Computed values

* zinc-blende boron monophosphide (F4̄3m, No. 216): PET-OMAD-S (machine-learned potential) isotropic average of the lattice thermal conductivity tensor at room temperature 443.7 W/(m K), lattice thermal conductivity (κxx + κyy + κzz)/3 at room temperature with one isotope per element 492.6 W/(m K); vs observed: thermal conductivity 4.6 W/(cm K) (zincblende)
* delafossite CuGaO2 (R-3m), +2% biaxial strain in the (0001) plane: PET-OMAD-S (machine-learned potential) isotropic average of the lattice thermal conductivity tensor at room temperature 12.32 W/(m K), κL perpendicular to c at room temperature 9.055 W/(m K), κL,c(300 K) 18.84 W/(m K), lattice thermal conductivity (κxx + κyy + κzz)/3 at room temperature with one isotope per element 12.46 W/(m K)
* zinc-blende boron nitride, +3% axial strain in the [110] direction: PET-OMat-S (machine-learned potential) isotropic average of the lattice thermal conductivity tensor at room temperature 653.5 W/(m K), lattice thermal conductivity (κxx + κyy + κzz)/3 at room temperature with one isotope per element 1345 W/(m K); vs observed: unstrained BN (cubic, F-43m): thermal conductivity 6 W/(cm K), or 600 W/(m K) (300 K)
* alpha-dilithium oxide, biaxially strained by -3% in the (001) plane: PET-OMAD-S (machine-learned potential) isotropic average of the lattice thermal conductivity tensor at room temperature 27.21 W/(m K), κL perpendicular to c at room temperature 26.45 W/(m K), κL,c(300 K) 28.75 W/(m K), lattice thermal conductivity (κxx + κyy + κzz)/3 at room temperature with one isotope per element 28.31 W/(m K)